formula, space group, case, functional, remark, surface energy [J/m^2], experimental value
Cd2HgSeTe2, P3m1, "(11-20) surface, 9.0 Å film", GGA-PBE, doubtful: it includes the strain energy of another functional's geometry, 0.15, -
alpha-quartz SiO2 (0001), -, 7.3 Å thick film, TPSS, doubtful: it includes the strain energy of another functional's geometry, 2.35, "SiO2 (quartz, P3121): mean surface energy = 0.78 J/m² (powder)"